Simulation summary

Within r2SCAN+rVV10, the reaction MoCp2H2 → MoH(C5H5)2* + H* (MoCp2H2 = bis(cyclopentadienyl)dihydridomolybdenum) on bare C54-TiSi2(001) (1.57 nm² cell) (remark: the slab has a lower form) is found to have a Mo–H separation at the saddle point for the bond that breaks of 2.22 Å, a lower bound on the imaginary frequency of the transition state of 685 cm-1 and a zero-point energy correction to the transition-state energy relative to the separated reactants of -0.13 eV.